First-principles data

[r2SCAN meta-GGA] vacancy-ordered double perovskite Rb2SnBr6: elastic shear modulus = 7 GPa, E-modulus = 18 GPa
[HSE06 hybrid DFT] SnGeSi2 (space group I-42d): calculated band gap = 1.04 eV
[r2SCAN meta-GGA] Ti5Re24 (space group I-43m): density = 17.70 g cm⁻³, signed distance to the hull of all other phases (positive above) = -45 meV atom⁻¹, crystal binding energy relative to isolated atoms = 7.31 eV per atom, electronic DOS g(EF) = 0.87 per eV per atom
[r²SCAN+U] Ba2CuO3 (space group Immm): net magnetization = 0.00 Bohr magnetons per atom
[r2SCAN meta-GGA] NbMnB3 (space group Cmcm), face: (0 1 0): surface energy of the most stable (010) termination = 2.11 J/m^2, (010) work function for the energetically most favorable termination = 3.49 eV
[HSE06 hybrid DFT] Sr3CaHf4O12 (space group P4/mmm): average volume per atom = 13.9 Å³ per atom
[RPBE] (112)-oriented Ni2CuB surface (space group C2/m), nonmagnetic calculation: surface formation energy = 1.53 J/m^2
[r²SCAN+rVV10, against HSE06's band edges] ordered Mg0.75Cd0.25Te (space group P-43m), N interstitial defect: donor transition level below the conduction band minimum = 2.00 eV, acceptor transition level relative to the valence band maximum = 1.50 eV, depth of the deepest CTL from the closest band edge = 1.26 eV
[r2SCAN meta-GGA] ZrCoGa2 (space group I4mm) (remark: the magnetic order is undecided): net magnetization = 0.00 Bohr magnetons per atom
[r²SCAN+U] CoB2O4 (space group C2/c): formation energy from the elements = -2.27 eV per atom
[r2SCAN meta-GGA] Gd2CF2 (space group P-3m1): calculated band gap = 1.36 eV
[r2SCAN meta-GGA] half-Heusler YPdBi (space group F-43m): density = 8.98 g cm⁻³, signed distance to the hull of all other phases (positive above) = -142 meV atom⁻¹, crystal binding energy relative to isolated atoms = 4.55 eV per atom